Formula	Symmetry	Functional	Bulk elastic modulus [GPa]
Co-Pt-Ni compound CoPt3Ni4	No. 123	SevenNet-l3i5 (machine-learned potential)	218
Ir2Rh2Zn2AlIn	No. 111	MACE-MPA-0 (machine-learned potential)	179
hafnium molybdenum antimonide (HfMoSb)	No. 139	PET-OMat-S (machine-learned potential)	110
GeSbSe3	No. 148	PET-OMat-S+D3(BJ) (machine-learned potential)	30
rubidium sodium copper phosphide (RbNaCuP)	No. 11	MACE-MPA-0 (machine-learned potential)	18
strontium gold silicide (SrAu6Si)	No. 166	PBEsol	104
Ca2N2S	No. 15	PET-MAD-S 1.6 (machine-learned potential)	58
Ta-Co-Ni-Al compound Ta2Co3Ni3Al4	No. 139	MACE-MPA-0 (machine-learned potential)	183
ordered Hf0.75Ti0.25O2	No. 71	PBEsol	221
Zr-In-Al compound Zr3In2Al	No. 123	r2SCAN	103
cesium palladium selenide (Cs2PdSe2)	No. 71	HSE06	27
Ca3PClIBr	No. 47	PBEsol+D3(BJ)	42